Computed values

AsBa3Fe3O10 (P213) by r2SCAN+U → energy lowering from the most stable collinear to a non-collinear spin structure 16.3 meV per magnetic atom, stabilisation energy of non-collinear magnetic order at fixed crystal structure 22.0 meV per magnetic atom, E(lowest coplanar or collinear) − E(noncoplanar) 0.0 meV per magnetic atom, stabilisation energy of the lowest-energy order found (collinear or non-collinear) with respect to the candidate's own magnetic order 16.3 meV per magnetic atom, angle between the closest noncollinear magnetic moments 120 deg, resultant moment per magnetic site with spin orientations relaxed 0.00 μB